First-principles data

With HSE06 on r²SCAN geometries, we obtain for a Ga atom (neighbours O at 1.87, 1.87 and 1.89 Å; nearest metal In at 2.95 Å; 1.66 Å from the defect) with the most spin in its sphere at an O vacancy holding one H (charge 0; as H on metal; the missing O was bonded to 1 In and 2 Ga; nearest metals Ga at 1.7 Å, In at 1.9 Å, Ga at 2.3 Å, Ga at 3.3 Å and In at 3.4 Å) in amorphous In-Ga-O with In:Ga = 1:5 (remark: not checked against measurements; a learned potential made the glass; this method's Ga and In couplings were 30 to 70% too small in two measured radicals; the isotropic part lacks core polarization; this form is never the stable one in HSE06) an isotropic ⁶⁹Ga hyperfine coupling of 2999 MHz, a principal ⁶⁹Ga hyperfine value (smallest in size) of 2927 MHz, a principal ⁶⁹Ga hyperfine value (middle in size) of 2930 MHz and a principal ⁶⁹Ga hyperfine value (largest in size) of 3139 MHz.
Calculations on a Ga atom (neighbours O at 1.83, 1.90, 2.00 and 2.00 Å; nearest metal Ga at 2.83 Å; 2.13 Å from the defect) at an O vacancy (charge +1; the missing O was bonded to 3 Ga; nearest metals Ga at 1.6 Å, Ga at 2.1 Å, Ga at 2.2 Å, Ga at 3.1 Å and Zn at 3.3 Å) in amorphous Ga-Zn-O with Ga:Zn = 2:1 with DFT-r2SCAN (remark: not checked against measurements; a learned potential made the glass; this method's Ga and In couplings were 30 to 70% too small in two measured radicals; the isotropic part lacks core polarization; this form is never the stable one in HSE06) yield an isotropic ⁶⁹Ga hyperfine coupling of 253 MHz, a principal ⁶⁹Ga hyperfine value (smallest in size) of 225 MHz, a principal ⁶⁹Ga hyperfine value (middle in size) of 225 MHz and a principal ⁶⁹Ga hyperfine value (largest in size) of 310 MHz.
With DFT-r2SCAN, we obtain for a Ga atom (neighbours O at 1.80, 1.82, 1.83 and 1.85 Å; nearest metal Ga at 3.00 Å; 4.55 Å from the defect) at an O vacancy holding one H (charge 0; as H on metal; the missing O was bonded to 3 Ga; nearest metals Ga at 1.6 Å, Ga at 1.8 Å, Ga at 2.3 Å, Ga at 3.3 Å and Ga at 3.7 Å) in a-Ga2O3 (remark: not checked against measurements; a learned potential made the glass; this method's Ga and In couplings were 30 to 70% too small in two measured radicals; the isotropic part lacks core polarization; this form is never the stable one in HSE06) an isotropic ⁶⁹Ga hyperfine coupling of 112 MHz, a principal ⁶⁹Ga hyperfine value (smallest in size) of 108 MHz, a principal ⁶⁹Ga hyperfine value (middle in size) of 108 MHz and a principal ⁶⁹Ga hyperfine value (largest in size) of 119 MHz.
With DFT-r2SCAN, we obtain for a Ga atom (neighbours O at 1.81, 1.83, 1.85 and 1.88 Å; nearest metal Ga at 3.15 Å; 4.76 Å from the defect) at an O vacancy holding one H (charge 0; as H on metal; the missing O was bonded to 2 Ga and 1 Zn; nearest metals Zn at 1.6 Å, Ga at 1.9 Å, Ga at 2.7 Å, Zn at 2.8 Å and Zn at 3.6 Å) in amorphous InGaZnO4 of low density (5.24 g/cm³) (remark: not checked against measurements; a learned potential made the glass; this method's Ga and In couplings were 30 to 70% too small in two measured radicals; the isotropic part lacks core polarization; this form is never the stable one in HSE06) an isotropic ⁶⁹Ga hyperfine coupling of 58.6 MHz, a principal ⁶⁹Ga hyperfine value (smallest in size) of 55.4 MHz, a principal ⁶⁹Ga hyperfine value (middle in size) of 56.2 MHz and a principal ⁶⁹Ga hyperfine value (largest in size) of 64.3 MHz.